## (0001) In2Mg2Te5 surface [P-3m1]
r2SCAN+rVV10 results
γ_surf: 0.12 J/m²

## CoSi15N32 [R-3]
DFT (r2SCAN) results
ΔEf: -0.56 eV atom⁻¹

## Ho5Tl4 [P63/mcm], (21-31) surface
DFT (r2SCAN) results
γ_surf: 1.11 J/m²

## Ag2GeSeS2 [Cc]
r2SCAN+rVV10 results
ρ: 5.22 g/cc
E_hull (compound itself excluded from the hull): 24 meV atom⁻¹
crystal binding energy relative to isolated atoms: 3.46 eV atom⁻¹